Crystal; Case; Functional; Remark; Reactive adsorption energy relative to the gas-phase molecule (negative = exothermic) [eV]
AlMe3 adsorbed on β-Si3N4(0001) with 6.0 F and 6.0 NH per nm²; coverage 0.67 per nm², reacted: split into AlC2H6F (with F from the surface, unbound) and CH3 (on Si), 1 Al-C bond opened; ωB97M-V//r2SCAN+rVV10; "not checked against measurements; counts from the monomer, though the vapour can be largely dimers; other products may be lower"; -0.98